First-principles data

ordered Hf₀.₆Zr₀.₄S₀.₆Se₁.₄ (space group No. 156), +1.5% (0001) biaxial strain by r²SCAN+D3(BJ) → (0001) out-of-plane strain -0.700 %